tetragonal Sn₅AgSr₂ [I4mm, no. 107], neutral Vac_Sn (8-fold site), supercell size: 32 atoms, reference: pure elements; DFT-PBEsol (remark: doubtful); defect formation energy: 0.81 eV
tetragonal Ir₂WV [P4/mmm, no. 123], neutral Va_Ir, supercell size: 32 atoms, reference: pure elements; SevenNet-0 (machine-learned potential); defect formation energy: 2.93 eV
tetragonal ordered BaAl₂Si₁.₅Ge₀.₅ [P4̄m2, no. 115], neutral Vac_Al (site 1 of 3), supercell size: 30 atoms, reference: pure elements; r2SCAN+SOC (remark: doubtful: it includes the strain energy of another functional's geometry); defect formation energy: -0.26 eV
rhombohedral SnMn₂MgO₆ [R3, no. 146], neutral Sn_Mn (site 1 of 2), supercell size: 40 atoms, reference: pure elements; DFT-PBEsol; defect formation energy: 0.65 eV